Task: estimate the B2GP-PLYP-D3(BJ)//ωB97X-D3(BJ) result for FeI2(CO)3⁻ formation from gaseous FeI2(CO)4 by electron-induced dipolar dissociation with loss of CO⁺ (remark: not checked against measurements).
Answer: thermochemical threshold energy at 0 K 11.43 eV

Q: What does r2SCAN give for diffusion of interstitial Ni in cobalt disilicide (CoSi2) [#225]?
A: The Bader charge of Ni (at the transition state) is -0.16 e, the magnetic moment of Ni (at the transition state) is 0.0 μB, the relaxation volume (at the transition state) is 10.0 Å³, the shortest Ni-Si distance (at the transition state) is 2.41 Å and the shortest Ni-Co distance (at the transition state) is 2.55 Å.

Task: estimate the r2SCAN+rVV10 result for a free-standing (111) slab of monoclinic (P21/c) HfO2 with 5 cation layers (clean slab) (remark: this method missed its lab check).
Answer: change from the bulk in the spacing between cation layers 1 and 2 (counted from the surface, mean of both faces) -0.3 % and change from the bulk in the spacing between cation layers 2 and 3 (counted from the surface, mean of both faces) 0.2 %

Q: What does CCSD(T)//ωB97X-D3(BJ) give for the gas-phase ion-pair formation e⁻ + HfF(OH)3 → Hf(OH)3⁺ + F⁻ + e⁻ (remark: not checked against measurements)?
A: The thermochemical threshold energy at 0 K is 10.04 eV.

Q: What does r2SCAN+rVV10 give for a surface Ru atom (bonded to 9 Ru, and to N of the adsorbate; 0.1 Å above the adsorbate-free surface's top heavy atom) beside reacted N2O (split into N2 (on Ru) and O (on Ru)) on bare Ru(0001) slab (surface concentration Γ = 0.99 nm⁻²) (remark: other products may be lower)?
A: The shortest bond length Ru-Ru is 2.63 Å, the longest bond length Ru-Ru is 2.76 Å and the bond length Ru-N (to the adsorbate) is 1.98 Å.

Task: estimate the r2SCAN result for a Zn atom (neighbours O at 1.93, 1.99, 1.99, 2.12 and 2.45 Å; nearest metal Zn at 2.86 Å; 5.49 Å from the defect) at an O vacancy holding one H (charge 0; as H on metal; the missing O was bonded to 1 In and 3 Ga; nearest metals Ga at 1.7 Å, In at 2.2 Å, Ga at 2.3 Å, Ga at 2.4 Å and Ga at 3.0 Å) in non-crystalline In–Ga–Zn oxide with [In]:[Ga]:[Zn] = 1:3:2 (remark: a learned potential made the glass; this form is never the stable one in HSE06).
Answer: net s spin on the atom (in its PAW sphere) 0.002 electrons, net p spin on the atom (in its PAW sphere) 0.002 electrons and net d spin on the atom (in its PAW sphere) 0.002 electrons

Task: estimate the r2SCAN+rVV10 result for Ba-doped tetragonal (P42/nmc) ZrO2 with Ba on 3.12% of cation sites and compensating vacancies on 1.56% of O sites (in-plane lattice fixed to the polar phase's (111) plane at +3% biaxial strain, most stable orientation of this phase, one Zr31BaO63 special quasirandom structure) (remark: this method missed its lab check; the tetragonal cell is distorted, and is tetragonal only on average; linear only in small fields).
Answer: mean static permittivity (at fixed strain) 38.5, static permittivity normal to the film (at fixed strain, with its fourfold axis at about 55° to the film's normal) 27.1, lowest principal static permittivity (at fixed strain) 22.6, middle principal static permittivity (at fixed strain) 29.9 and highest principal static permittivity (at fixed strain) 62.9

Q: What does a collision-limit estimate on r2SCAN-D4//PBE0-D3(BJ) give for the gas-phase reaction Ag(hfac)(NMe3) → Ag(hfac) + NMe3 (hfac: hexafluoroacetylacetonato) (remark: not checked against measurements)?
A: The log10 of an upper bound on the high-pressure rate constant in s⁻¹ (200 °C) is 4.4, the log10 of an upper bound on the high-pressure rate constant in s⁻¹ (300 °C) is 6.8 and the log10 of an upper bound on the high-pressure rate constant in s⁻¹ (400 °C) is 8.6.

Task: estimate the r2SCAN-D4//ωB97X-D3(BJ) result for gaseous BF3(OMe2) (name: (dimethyl ether)trifluoroboron) (remark: not checked against measurements).
Answer: vertical ionization energy 11.57 eV, adiabatic ionization energy (the cation is in loosely held pieces) 9.91 eV, adiabatic electron affinity (the anion is in loosely held pieces) 1.11 eV and anion vertical detachment energy (the anion is in loosely held pieces) 4.71 eV

Task: estimate the HSE06 on r2SCAN geometries result for an O atom (bonded to 3 In; 2.81 Å from the defect) at interstitial H (charge -1; as H on metal; nearest metals In at 1.8 Å, In at 1.9 Å, Zn at 2.9 Å, In at 3.0 Å and Zn at 3.4 Å) in amorphous In-Zn-O with In:Zn = 2:1 (remark: such values missed their lab check; a learned potential made the glass; usually not the lowest form at this charge).
Answer: quadrupole coupling C_Q of ¹⁷O 5.64 MHz

Task: estimate the PBE0-D3(BJ)//ωB97X-D3(BJ) result for the gas-phase dissociative ionization e⁻ + RhOI2 → RhOI⁺ + I + 2 e⁻ (remark: not checked against measurements; includes a large, rough spin-orbit shift; a ground state's spin is unsure).
Answer: thermochemical threshold energy at 0 K 11.09 eV

Q: What does RPBE ΔSCF on r2SCAN+rVV10 geometries give for a C atom (bonded to O and W; one of 3 alike) of intact adsorbed W(CO)6 on clean NiSi(010) slab (Miller indices referred to the Pnma cell with b shortest) (surface concentration Γ = 0.89 nm⁻²) (remark: its lab check passed, but had no case like this; the thin slab distorts; the surface is metastable, as it has a lower form; a bond of the surface opens)?
A: The core-level C 1s binding energy (from the Fermi level, calibrated to one measured line) is 285.77 eV.

Q: What does r2SCAN+rVV10//rev-vdW-DF2 give for the reaction CH3CCH3* → CH3CCH2* + H* on Co/Si-terminated CoSi(100) (remark: not checked against measurements; the slab's lower magnetic state isn't used)?
A: The reaction energy (each species adsorbed separately) is -0.08 eV.

Task: estimate the HSE06 result for t-phase ZrO2 (space group P42/nmc) with 12.5 cation% Al and 6.25 cation% W (zero stress, one Zr26Al4W2O64 special quasirandom structure (SQS)) (remark: not checked against measurements; the tetragonal cell is distorted, and is tetragonal only on average).
Answer: mean optical permittivity 4.57

Q: What does r2SCAN+rVV10 with PBEsol's Born charges and ε∞ give for rutile-phase TiO2 with 1 substitutional Si on the Ti sublattice per 8-formula-unit supercell ((110) film clamped to the lattice of RuO2, space group P1, the ideal rutile cell's axes a ≤ b, single domain at 0 K and fixed strain) (remark: this method missed its lab check; a very soft mode makes the permittivity uncertain normal to the film; for one orientation of the dopants; the cell is polar, so this may be a frozen ferroelectric's response; undoped rutile TiO2 comes out much too soft)?
A: The mean static permittivity is 195, the static permittivity normal to the film is 119, the static permittivity along a is 119, the static permittivity along b is 153 and the static permittivity along c is 312.

Task: estimate the PBEsol + dilute-defect thermodynamics result for Ni vacancy in Ni5Al3 [Cmmm] (site of multiplicity 4 and symmetry ..2/m, with the a axis shorter than b) (remark: the same calculation in r2SCAN missed its lab check on diffusion in compounds).
Answer: effective (Arrhenius) formation energy at 300 °C (stoichiometric crystal) 1.17 eV, effective (Arrhenius) formation energy at 300 °C (0.2 at.% excess Al) 1.01 eV and effective (Arrhenius) formation energy at 300 °C (0.2 at.% excess Ni) 1.34 eV

Task: estimate the HSE06//r2SCAN+rVV10 result for the reaction HF(g) → F(surface) + 1/2 H2(g) on Si(100) slab with F surface coverage of 8.5 atoms per square nanometre, built from the bare p(2×2) surface with buckled dimers (cell area 1.18 nm²) (remark: r2SCAN+rVV10 missed its lab check on metals; a rebuilt layer, which a real surface needn't reach).
Answer: mean reaction energy (from zero up to this coverage) -1.73 eV

Task: estimate the transition-state theory on rev-vdW-DF2//r2SCAN+rVV10 result for the reaction Te (adatom) + P (top layer) → Te (top layer) + P (adatom) (an adatom's exchange into the top layer) on clean (110) surface of InP (surface supercell of 1.47 nm²) (remark: not checked against measurements; a lower path may exist).
Answer: log10 of the rate constant of crossing the barrier in s⁻¹ (400 °C) 1.9, log10 of the rate constant of crossing the barrier in s⁻¹ (550 °C) 3.8 and log10 of the rate constant of crossing the barrier in s⁻¹ (700 °C) 5.2

Task: estimate the r2SCAN result for a Ga atom (bonded to 4 O; 3.92 Å from the defect) at interstitial H (charge +1; as a hydroxyl; nearest metals In at 2.7 Å, Ga at 2.7 Å, In at 2.7 Å, Ga at 2.8 Å and In at 2.9 Å) in amorphous In-Ga-O with In:Ga = 1:1 (remark: such values missed their lab check; a learned potential made the glass; includes a lasting rearrangement of the glass).
Answer: quadrupole coupling C_Q of ⁷¹Ga 8.5 MHz and field-gradient asymmetry η 0.69

Q: What does HISS give for the F_O defect in a-In-Ga-Zn-O with a cation ratio of In:Ga:Zn = 2:1:2 (O site, d(O–Zn) = 1.93, 1.93 Å and d(O–In) = 2.16, 2.22 Å in the pristine structure) (remark: a learned potential made the glass; not checked against measurements; one site in one model)?
A: The reaction energy of filling the O vacancy (negative if favourable) (from ½F2, charge 0 when empty and +1 when filled, Fermi level at the conduction band minimum) is -4.69 eV and the reaction energy of filling the O vacancy (negative if favourable) (from ½F2, charge +2 when empty and +1 when filled, Fermi level at the conduction band minimum) is -5.84 eV.

Q: What does ωB97M-V/SMD//B3LYP-D4 give for the third transition state in the aqueous cleavage of the Si-N bond of Si(NH2)2F-NH2 (a cluster model of silicon nitride) by water (3 further explicit waters, in pure water, associative path; at this point: Si-N breaks)?
A: The Si-N Wiberg bond order (bond to the leaving group) is 0.18, the intrinsic atomic orbital charge on the central Si is 1.86 e and the intrinsic atomic orbital charge on the leaving N is -0.82 e.

Q: What does HSE06 give for a near-interface Ga dangling bond with three N back-bonds at SiO2/GaN(1-100) (0.6 Å deep in GaN, measured from interface 1) (remark: one site in one model)?
A: The net spin moment (charge state +1) is 0.00 μB, the length of the Ga atom's shortest bond, to N (charge state +1) is 1.862 Å and the intrinsic atomic orbital (IAO) charge of the Ga atom (charge state +1) is 0.99 e.

Task: estimate the ωB97X-D3(BJ) result for gaseous In(allyl)⁺ (doublet, cation of: (allyl)indium).
Answer: zero-point energy 1.849 eV

Q: What does B2GP-PLYP-D3(BJ)//ωB97X-D3(BJ) give for gaseous GeH3I (name: iodogermane)?
A: The vertical ionization energy is 9.51 eV.